Computed values

DFT (r2SCAN) run on FeAl3 (P4/mmm) finished: volume per atom = 13.6 A^3/atom
r2SCAN+rVV10 run on GaWMn2 (Fm-3m, #225) finished: volume per atom = 14.0 A^3/atom
hybrid DFT (HSE06) run on La4CuTi2O11 (Amm2) finished: volume per atom = 14.7 A^3/atom
DFT (r2SCAN) run on Zr3TiN5 (P63/mmc) finished: volume per atom = 12.2 A^3/atom
r2SCAN+U run on VTiZrO6 (Pmn21, #31) finished: volume per atom = 10.5 A^3/atom
r2SCAN+rVV10 run on InSc3Se6 (Fdd2, #43) finished: volume per atom = 24.5 A^3/atom
hybrid DFT (HSE06) run on Sr3LuB3O9 (R-3, #148) finished: volume per atom = 12.9 A^3/atom
DFT (r2SCAN) run on MnFe (Pm-3m) finished: volume per atom = 12.7 A^3/atom
DFT (r2SCAN) run on Cu2RhTi2Ge2Si2 (Cmce, #64) finished: volume per atom = 14.2 A^3/atom
r2SCAN+U run on Ru2FeCuO6 (C2/m, #12) finished: volume per atom = 11.2 A^3/atom
r2SCAN+rVV10 run on InF2 (P2/m, #10), no spin finished: volume per atom = 15.7 A^3/atom
DFT (r2SCAN) run on Nb4Fe2O13 (C2/m, #12) finished: volume per atom = 13.2 A^3/atom